First-principles data

- PdMgCa [Pnma], DFT-r2SCAN optimised structure, b_0 < a_0 < c_0: LAK Sharvin conductance per unit area through the (001) plane 0.421 ×10¹⁵ S/m², Sharvin conductance per unit area through the (100) plane 0.448 ×10¹⁵ S/m², Sharvin conductance per unit area through the (010) plane 0.467 ×10¹⁵ S/m², Sharvin conductance per unit area through the (110) plane 0.502 ×10¹⁵ S/m², Sharvin conductance per unit area through the (101) plane 0.435 ×10¹⁵ S/m², Sharvin conductance per unit area through the (011) plane 0.477 ×10¹⁵ S/m²
- cubic ReO3, relaxed using the r2SCAN functional: r²SCAN + SOC Sharvin conductance per unit area through the (001) plane 0.491 ×10¹⁵ S/m², Sharvin conductance per unit area through the (110) plane 0.565 ×10¹⁵ S/m², Sharvin conductance per unit area through the (111) plane 0.597 ×10¹⁵ S/m²
- EuGe2-type CaSi2, relaxed using the r2SCAN functional: PBEsol Sharvin conductance per unit area through the (0001) plane 0.173 ×10¹⁵ S/m², Sharvin conductance per unit area through the (10-10) plane 0.251 ×10¹⁵ S/m², Sharvin conductance per unit area through the (11-20) plane 0.250 ×10¹⁵ S/m², Sharvin conductance per unit area through the (10-11) plane 0.238 ×10¹⁵ S/m²
- Al2MgSi2 [P-3m1], relaxed using the r2SCAN functional: HSE06 Sharvin conductance per unit area through the (0001) plane 0.0915 ×10¹⁵ S/m², Sharvin conductance per unit area through the (10-10) plane 0.0723 ×10¹⁵ S/m², Sharvin conductance per unit area through the (11-20) plane 0.0723 ×10¹⁵ S/m², Sharvin conductance per unit area through the (10-11) plane 0.0794 ×10¹⁵ S/m²
- Be17Hf2 [R-3m], relaxed using the r2SCAN functional: r²SCAN Sharvin conductance per unit area through the (0001) plane 0.401 ×10¹⁵ S/m², Sharvin conductance per unit area through the (10-10) plane 0.415 ×10¹⁵ S/m², Sharvin conductance per unit area through the (11-20) plane 0.406 ×10¹⁵ S/m², Sharvin conductance per unit area through the (10-11) plane 0.414 ×10¹⁵ S/m²
- LuAlB4 [Cmmm], r2SCAN structure, axes c < a < b: LAK Sharvin conductance per unit area through the (001) plane 0.498 ×10¹⁵ S/m², Sharvin conductance per unit area through the (100) plane 0.268 ×10¹⁵ S/m², Sharvin conductance per unit area through the (010) plane 0.222 ×10¹⁵ S/m², Sharvin conductance per unit area through the (110) plane 0.267 ×10¹⁵ S/m², Sharvin conductance per unit area through the (101) plane 0.464 ×10¹⁵ S/m², Sharvin conductance per unit area through the (011) plane 0.473 ×10¹⁵ S/m²
- Rh5B4 [P63/mmc], relaxed using the r2SCAN functional: PBEsol Sharvin conductance per unit area through the (0001) plane 0.482 ×10¹⁵ S/m², Sharvin conductance per unit area through the (10-10) plane 0.454 ×10¹⁵ S/m², Sharvin conductance per unit area through the (11-20) plane 0.462 ×10¹⁵ S/m², Sharvin conductance per unit area through the (10-11) plane 0.457 ×10¹⁵ S/m²
- 6R-CaGe2, relaxed using the r2SCAN functional: HSE06 Sharvin conductance per unit area through the (0001) plane 0.0608 ×10¹⁵ S/m², Sharvin conductance per unit area through the (10-10) plane 0.0731 ×10¹⁵ S/m², Sharvin conductance per unit area through the (11-20) plane 0.0725 ×10¹⁵ S/m², Sharvin conductance per unit area through the (10-11) plane 0.0734 ×10¹⁵ S/m²